{"compound": "HBr-covered rutile SnO2(110) (0.8 HBr/nm², initially bare)", "system": "reaction HBr(g) → HBr(surface, split or whole), 1.29 nm² cell", "method": "RPBE//r²SCAN+rVV10", "remark": "not checked against measurements; sensitive to the slab's thickness", "mean reaction energy (from zero up to this coverage) [eV]": -1.64}
{"compound": "Si(111) slab with F surface coverage of 3.9 atoms per square nanometre, built from the bare (2×2) surface with adatoms and rest atoms", "system": "reaction F(g) → F(surface), 1.53 nm² cell", "method": "r²SCAN+rVV10", "remark": "this method missed its lab check on metals", "mean reaction energy (from zero up to this coverage) [eV]": -5.71}